First-principles data

[DD-r2SCANH] V3AlO9 [C2/c]: calculated electronic band gap = 5.09 eV
[HSE] W2Sr3O9 [C2/c]: static relative permittivity = 47.2
[r²SCAN] stishovite (SiO2) [P42/mnm], (210) surface: specific surface energy = 1.68 J m⁻²; vs expt.: SiO2 (amorphous): mean surface energy 0.259 J/m² (296 K, heat of solution)
[HSE] CaC4O4 (calcium squarate) [I41/amd]: calculated electronic band gap = 5.43 eV
[r²SCAN] Os2Mo3C [P4132]: incompressibility = 333 GPa
[HSE] PbPo [Fm-3m]: net magnetic moment μ = 0.00 μ_B/atom
[r2SCAN, static, by perturbation theory] ordered Mg0.25Hg0.75S [P-43m]: static SHG d_max (parallel polarizations) = 52.75 pm/V, static Kurtz–Perry effective NLO coefficient dKP = 38.61 pm/V
[r2SCAN, static, by perturbation theory] TbRb3I6 [C2]: static SHG d_max (parallel polarizations) = 0.34 pm/V, static Kurtz–Perry effective NLO coefficient dKP = 0.24 pm/V
[Boltzmann equation in r2SCAN] BeSr2Si2O7 [P-421m]: proportion of κL due to wave-like phonon tunnelling at room temperature (Boltzmann equation, r2SCAN) = 9.89 %, lattice thermal conductivity anisotropy ratio κ_max/κ_min at room temperature (BTE, r2SCAN) = 1.22, 300 K lattice thermal conductivity (LTC) in the lowest-κ direction from r2SCAN Boltzmann transport calculations = 4.11 W/(m·K), mean relative phonon linewidth at room temperature (r2SCAN) = 1.6 %, directionally averaged lattice thermal conductivity κL at room temperature from the r2SCAN phonon BTE = 4.70 W/(m·K)
[Eliashberg theory (on r2SCAN's linear response, with PBEsol's spin-orbit correction)] Zr2HfSi2 [P4/mbm], spin-orbit: if heavy: isotropic Migdal–Eliashberg critical temperature = 0.0 K, Tc (anisotropic Eliashberg, r2SCAN, any SOC correction included) = 0.1 K, electron-phonon mass enhancement parameter λ = 0.35, r2SCAN logarithmically averaged phonon energy ħω_log, with the spin-orbit coupling correction if any = 18.5 meV, Sommerfeld coefficient γ (r2SCAN, SOC-corrected where applicable) = 11.14 mJ/(mol K²), λep⟨(ħω)²⟩ in r²SCAN, including any correction for spin–orbit coupling = 180 meV²
[G0W0 with spin-orbit coupling] GaO (gallium(II) oxide) [Imm2]: calculated electronic band gap = 3.64 eV
[r²SCAN] PdGe2 [Pnnm]: net magnetic moment μ = 0.00 μ_B/atom
[r2SCAN+U, quasi-harmonic to first order] Cu3SrO4 [Pm-3n]: mean linear thermal expansivity α (r2SCAN+U, T = 300 K) = 9.6 10⁻⁶/K, r²SCAN+U average coefficient of linear thermal expansion between 300 and 1000 K = 11.2 10⁻⁶/K, average Grüneisen parameter at room temperature (r2SCAN+U) = 1.45, product of volumetric thermal expansion coefficient and isothermal bulk modulus at room temperature (r2SCAN+U) = 4.30 MPa/K
[Boltzmann equation in r2SCAN] GaCdSbS [R3m]: proportion of κL due to wave-like phonon tunnelling at room temperature (Boltzmann equation, r2SCAN) = 0.43 %, lattice thermal conductivity anisotropy ratio κ_max/κ_min at room temperature (BTE, r2SCAN) = 1.18, 300 K lattice thermal conductivity (LTC) in the lowest-κ direction from r2SCAN Boltzmann transport calculations = 10.24 W/(m·K), ⟨Γ/ω⟩ (phonon BTE, r2SCAN, 300 K) = 1.02 %, mean phonon thermal conductivity at room temperature calculated with the r2SCAN functional = 11.45 W/(m·K)
[r²SCAN] BiAuNa [F-43m]: net magnetic moment μ = 0.00 μ_B/atom
[r²SCAN] orthorhombic silver aluminium oxide: volumetric mass density = 5.44 g/cm³, formation energy with respect to competing phases = 83 meV atom⁻¹, crystal binding energy relative to isolated atoms = 5.13 eV atom⁻¹